{"formula": "Ga2InPd2Sr", "sg": "P-3m1", "xc": "r²SCAN", "quadrupole coupling size (Pd) [MHz]": 14.0, "highest NQR line (Pd) [MHz]": 4.21, "field gradient Vzz (In) [×10²¹ V/m²]": 9.04, "field gradient's asymmetry (In)": 0.00, "quadrupole coupling size (In) [MHz]": 169, "highest NQR line (In) [MHz]": 28.1}
{"formula": "Al2Pt2Rh", "sg": "Cmmm", "xc": "r²SCAN", "nearest neighbours (Pt–Al) [Å]": 2.54, "nearest neighbours (Rh–Al) [Å]": 2.58}
{"formula": "PaLi2Br6", "sg": "P-31m", "xc": "r2SCAN+rVV10", "field gradient Vzz (Li) [×10²¹ V/m²]": 0.00, "field gradient Vzz (Br) [×10²¹ V/m²]": 3.96, "field gradient's asymmetry (Br)": 0.32, "quadrupole coupling size (Br) [MHz]": 29.6, "highest NQR line (Br) [MHz]": 15.0}
{"formula": "AgSc2La", "sg": "P4mm", "xc": "r²SCAN", "interband ε2 (0.5 eV)": 83, "interband ε2 (0.75 eV)": 48, "interband ε2 (1 eV)": 47, "interband ε2 (1.25 eV)": 34, "interband ε2 (1.5 eV)": 26, "interband ε2 (2 eV)": 17}
{"formula": "K2ZrI6O18", "sg": "R-3", "xc": "r²SCAN", "mean Bader basin volume (K) [Å³]": 20.1, "mean Bader basin volume (Zr) [Å³]": 10.1, "mean Bader basin volume (I) [Å³]": 16.8, "mean Bader basin volume (O) [Å³]": 15.8}
{"formula": "C16H13BF2O3", "sg": "P-1", "xc": "r2SCAN+rVV10 shifted to the HSE06 gap", "refractive index at long wavelengths": 1.92, "electronic permittivity": 3.69, "refractive index at 589 nm": 2.14, "birefringence at long wavelengths": 0.789, "birefringence at 589 nm": 1.221, "onset of direct absorption at 1 per μm [eV]": 2.58}
{"formula": "AmAl2Te4", "sg": "P4/nbm", "xc": "r2SCAN+rVV10", "hole mass (in the ab plane) [m_e]": 3.0, "hole mass (along c) [m_e]": 6.4}
{"formula": "ZnPtMn", "sg": "Imm2", "xc": "r²SCAN", "largest spin moment within a sphere [μB]": 3.99}
{"formula": "GaAuBaGe2", "sg": "I-4m2", "xc": "r²SCAN", "states at the Fermi level [per eV per atom]": 0.24}
{"formula": "B2 CoAl", "sg": "Pm-3m", "xc": "r²SCAN", "remark": "With all its spins parallel, the crystal lies 21 meV per spin above this order in r2SCAN, which is far less than in the model. So its spins don't follow the model, and none of these values can be relied on", "mean spins with what they induce (Co) [μB]": 0.38}
{"formula": "YInGeS4", "sg": "P21", "xc": "r2SCAN+rVV10", "bulk over shear modulus": 1.63, "longitudinal sound speed [km/s]": 3.63, "transverse sound speed [km/s]": 2.11, "mean sound speed [km/s]": 2.34, "Debye temperature [K]": 240, "minimum lattice thermal conductivity [W/(m K)]": 0.52}
{"formula": "PaPt3Cs2O12", "sg": "R-3m", "xc": "HSE", "sizes of the largest moments within atomic spheres (Pt) [μB]": 0.41, "sizes of the largest moments within atomic spheres (O) [μB]": 0.36}
{"formula": "SnNpTl2S4", "sg": "P2/m", "xc": "r2SCAN+rVV10", "electrons per atom (filled shells, Tl 6s)": 1.9, "band centre from the valence band top (filled shells, Tl 6s) [eV]": -5.12, "electrons per atom (filled shells, Tl 6p)": 0.9, "electrons per atom (filled shells, Np 6d)": 2.3, "electrons per atom (filled shells, Np 5f)": 3.9, "band centre from the valence band top (filled shells, Np 5f) [eV]": -1.61}
{"formula": "CePbOS2", "sg": "P4/nmm", "xc": "HSE", "sizes of the largest moments within atomic spheres (Ce) [μB]": 0.58}
{"formula": "CeIr3Si2", "sg": "P6/mmm", "xc": "r²SCAN", "formation energy [eV per atom]": -0.99}
{"formula": "Rh3Nb2Mg", "sg": "P4/mmm", "xc": "r²SCAN", "mean Bader charge (Mg) [e]": 1.57, "mean Bader charge (Nb) [e]": 1.15, "mean Bader charge (Rh) [e]": -1.29}